DFT-r2SCAN predicts that Cm3NiPd2 (Cmcm) has a maximum on-site magnetic moment of 6.87 μB, a net magnetization of 0.00 T, an abs((N_↑ − N_↓)/(N_↑ + N_↓)) at E_F of 0.0 % and an energetic preference for ferromagnetism over the lowest-lying alternative ordering of -16 meV per magnetic atom.
r²SCAN+U predicts that CaMnTc₂O₆ (P4₂/nmc) has a maximum on-site magnetic moment of 4.13 μB, a net magnetization of 0.00 T and an energetic preference for ferromagnetism over the lowest-lying alternative ordering of -181 meV per magnetic atom.